Calculated properties

Ru substituting for Al at the Σ5 (210)[001] symmetric tilt grain boundary in CsCl-type RuAl, 2.51 solute atoms per nm² by DFT (PBEsol) (remark: the functionals differ on the solute's moment) -> magnetic moment of the Ru impurity 0.00 μ_B